Computed values

| formula | system | theory | remark | ⟨d(S–Ga)⟩ (defect S, 4 neighbors, 64-site cell, 1 k-point) [Å] |
|---|---|---|---|---|
| cubic GaAs | gallium-sulfur pair (Ga_As–S_As), charge state +1, Cs symmetry | HSE06 at r2SCAN's lattice | the ground state's spin is unsure | 2.468 |